First-principles data

[HSE06] rutile titanium(IV) oxide (P4₂/mnm), ruthenium on the titanium site, M_tot = 2 μ_B at q = +2, M_tot = 3 μ_B at q = +1 (remark: depends on the cell's size; such barriers missed their lab check, and real ones can be far lower): classical electron capture barrier at charge +2 from the configuration coordinate diagram = 0.87 eV, Marcus barrier for electron capture in charge state +2 = 1.26 eV
[HISS] 4H-carborundum, complex formed by sulfur on the carbon site and germanium on the silicon site, hh configuration (C at an h site, Si at an h site), magnetic moment 0 μB in charge state +2 and 1 μB in charge state +1 (remark: the pair isn't bound at some charges; such barriers missed their lab check, and real ones can be far lower): classical barrier for hole capture at charge state +1 (configuration-coordinate diagram) = 1.82 eV